DFT results

Task: estimate the rev-vdW-DF2//r²SCAN+rVV10 result for the etch step *OH + *OH → *O + H2O(g) (H2O forming from OH and a neighbouring OH; once the site has reacted with 2 HBr) on bare (111)-oriented bixbyite Y2O3 surface (A_cell = 1.94 nm²) (remark: not checked against measurements; the initial surface may have a lower form; the saddle may be that of another motion).
Answer: activation barrier 2.06 eV and reverse barrier (from the adsorbed products) 0.08 eV

Q: What does r²SCAN on r²SCAN+rVV10 geometries give for the reaction Si-H + H2S → Si-SH + H2 of one molecule with one Si-H bond in amorphous Si:H at 10 at.% H concentration (cell composition H12Si108) (one 1.5 Å Si–H bond chosen for a low-energy product, attacked Si bonded to 1 H and 3 Si, leaving H bonded to 1 Si) (remark: barely checked against measurements; a learned potential made the glass; other bonds change too; probably about 0.2 eV too low, to judge by coupled cluster on molecules; includes the molecule's move from another atom, where it may react more easily)?
A: The activation barrier (from the molecule's lowest state beside the bond) is 1.82 eV.

Task: estimate the rev-vdW-DF2//r²SCAN+rVV10 result for the reaction O-SbCl2* + Sb(SiMe3)3 → O-SbCl(Sb(SiMe3)2)* + SiMe3Cl (ligand swap with a co-reactant; following O-H* + SbCl3 → O-SbCl2* + HCl; the grafted Sb is bonded to one O of the surface) on α-cristobalite SiO2(101) with single silanols (one OH per surface Si) at 4.9 per nm² (in-plane supercell area 1.63 nm²) (remark: not checked against measurements).
Answer: activation barrier (from the adsorbed state) 0.83 eV, transition-state energy (relative to the separated reactants) -0.13 eV, reverse barrier (from the adsorbed products) 1.42 eV and overall barrier (largest rise from any state to a later one, desorption included) 0.83 eV

Task: estimate the rev-vdW-DF2//r²SCAN+rVV10 result for the reaction OH* + H2S → SH* + H2O (surface group's replacement) on hydroxylated rutile SnO2(110) with 4.7 terminal OH and 4.7 bridging OH per nm² (in-plane supercell area 1.29 nm²) (remark: not checked against measurements; sensitive to the slab's thickness).
Answer: activation barrier (from the adsorbed state) 1.05 eV, transition-state energy (relative to the separated reactants) 0.69 eV and reverse barrier (from the adsorbed products) 1.08 eV

Task: estimate the HSE06-D3(BJ)//r²SCAN+rVV10 result for the reaction O-H* + Ta(NtBu)(NMe2)3 → O-Ta(NtBu)(NMe2)2* + HNMe2 (first ligand exchange) on hydroxylated α-Al2O3(0001) surface bearing 15.3 bridging OH per nm² (A_cell = 1.37 nm²) (remark: r2SCAN+rVV10 missed its lab check on barriers; a lower path may exist).
Answer: activation barrier (from the adsorbed state) 0.80 eV, transition-state energy (relative to the separated reactants) -0.43 eV and reverse barrier (from the adsorbed products) 0.02 eV

Task: estimate the RPBE//r²SCAN+rVV10 result for the etch step (*Si)2(*SiI)SiI + MeOH(g) → (*Si)2(*SiI)Si(OCH3) + HI(g) (MeOH replacing I) on silicon (100) surface in the 2×1 reconstruction with one iodine atom at each end of every dimer (A_cell = 1.18 nm²) (remark: r2SCAN+rVV10 missed its lab check on barriers; includes the strain of a crowded layer).
Answer: activation barrier (from the adsorbed state) 2.51 eV, transition-state energy (relative to the separated reactants) 2.55 eV and overall barrier (largest rise from any state to a later one, desorption included) 2.55 eV

Task: estimate the rev-vdW-DF2//r²SCAN+rVV10 result for the etch step (*Ge)(*GeH)2GeH + HBr(g) → (*GeH)2GeHBr + *GeH (HBr breaking the Ge-Ge back bond) on H-terminated Ge(110) (one H per surface Ge atom) (A_cell = 1.36 nm²) (remark: r2SCAN+rVV10 missed its lab check on barriers).
Answer: activation barrier (from the adsorbed state) 1.81 eV, transition-state energy (relative to the separated reactants) 1.63 eV, reverse barrier 1.89 eV and overall barrier (largest rise from any state to a later one) 1.81 eV

Q: What does HSE06-D3(BJ)//r²SCAN+rVV10 give for the reaction SiH2Cl2 → SiH2Cl* + Cl* (dissociative adsorption) on clean anatase TiO2 (101) surface (A_cell = 1.16 nm²) (remark: r2SCAN+rVV10 missed its lab check on barriers; other bonds change too)?
A: The activation barrier (from the adsorbed state) is 0.26 eV, the transition-state energy (relative to the separated reactants) is -0.59 eV, the reverse barrier (from an intermediate) is 1.10 eV and the overall barrier (largest rise from any state to a later one) is 0.26 eV.

Task: estimate the r²SCAN+rVV10 result for the reaction N-H* + SiCl4 → N-SiCl3* + HCl (first ligand exchange) on AlN(10-10), with one NH2 on each top Al and one H on each top N (0.93 nm² cell) (remark: this method missed its lab check on barriers; the saddle may be that of another motion).
Answer: activation barrier (from the adsorbed state) 0.55 eV, transition-state energy (relative to the separated reactants) -0.47 eV, reverse barrier (from an intermediate) 0.52 eV and overall barrier (largest rise from any state to a later one, desorption included) 0.84 eV

Task: estimate the HSE06-D3(BJ)//r²SCAN+rVV10 result for the reaction Zn(C2H5)2(g) → ZnC2H5* + C2H5* (dissociative adsorption; ZnC2H5 goes to the P atom and C2H5 to the In atom) at two bonded surface atoms (bare In and bare P) on clean InP(110) surface (A_cell = 1.47 nm²) (remark: r2SCAN+rVV10 missed its lab check on barriers; a lower path may exist).
Answer: activation barrier (from the adsorbed state) 0.31 eV, transition-state energy (relative to the separated reactants) -0.85 eV, reverse barrier 0.82 eV and overall barrier (largest rise from any state to a later one) 0.31 eV

Q: What does rev-vdW-DF2//r²SCAN+rVV10 give for the reaction SiH3* → SiH2* + H* (further dissociation; following SiH4 → SiH3* + H*; the grafted Si is bonded to one Al of the surface) on clean (111) surface of Al (in-plane supercell area 1.10 nm²) (remark: not checked against measurements)?
A: The activation barrier is 0.36 eV.

Task: estimate the r²SCAN+rVV10 result for the ligand transfer F* + SOCl2 → Cl* + SOFCl, which hands Cl to a top Sc atom (originally bonded to 5 F) on ScF3(100) at its fivefold site (1.62 nm² cell) (remark: this method missed its lab check on barriers; a lower path may exist).
Answer: activation barrier (from the adsorbed state) 0.82 eV, transition-state energy (relative to the separated reactants) -0.35 eV, reverse barrier (from the adsorbed products) 0.45 eV and overall barrier (largest rise from any state to a later one, desorption included) 1.16 eV